* TaPbSe2(11-20) slab (P-6m2), slab thickness = 8.5 Å: r²SCAN+rVV10 work function 4.20 eV
* Ta3Nb3C2N4 (Pm): PET-OMat-S (machine-learned potential) bulk modulus 283 GPa
* GeBi2Te4 (R3m): HSE06 calculated band gap 0.44 eV [measured: GeBi2Te4 (trigonal, R-3m): band gap = 0.19 eV]
* dhcp Al (P63/mmc), (0001) surface, 4.6 Å film: PBE calculated band gap 0.00 eV [measured: bulk Al (phase not stated): band gap = 0 eV (a metal, no gap)]
* RuCuAg (I4mm), neutral Cu(Ru) center, 27-atom supercell: PBEsol density of states within about 0.4 eV of the Fermi level 0.798 states/eV per atom
* MgO (Fm-3m), (001) surface, 12.6 Å film: LDA calculated smallest direct gap 4.100 eV [measured: bulk MgO (Fm-3m): band gap = 7.7 eV (approximate)]
* MgLa6In(010) slab (Cm), slab thickness = 3.8 Å: PBE mean distance to the nearest neighbour 3.320 Å, distance between the film's outermost nuclei 2.405 Å, shortest distance between two atoms 3.239 Å
* La2Cu2Cd (Cmmm): SevenNet-l3i5 (machine-learned potential) formation energy -0.29 eV per atom
* Mo2S3Se (C2/m), two-dimensional structure, 2 monolayers: r²SCAN+D3(BJ) ionization potential 5.84 eV
* HfWO4 (Cmmm), biaxial ε∥ = -1% on (001) ≡ {001}_tet: PBE density of states within about 0.4 eV of the Fermi level 0.647 states/eV per atom
* LaY2AlO6 (R3), N(O) center (next to 1 Al, 1 La and 2 Y), with 16.7% nitrogen: PBE0@PBE calculated gap between filled and empty levels 2.905 eV, net spin moment of the cell 1 μB, largest spin moment on one atom 0.254 μB
* LiGaS2, (11-20) slab, ≈8-Å-thick layer with the outermost S substituted by Se, indices in the ordered crystal's lattice basis: PBE0@PBE electron affinity 3.32 eV